Simulation summary

When KCu2AsS3 (P-1) is calculated with r2SCAN, the average net Bader charge per K atom is 0.83 e, the average net Bader charge per Cu atom is 0.50 e, the average net Bader charge per As atom is 0.74 e and the average net Bader charge per S atom is -0.86 e.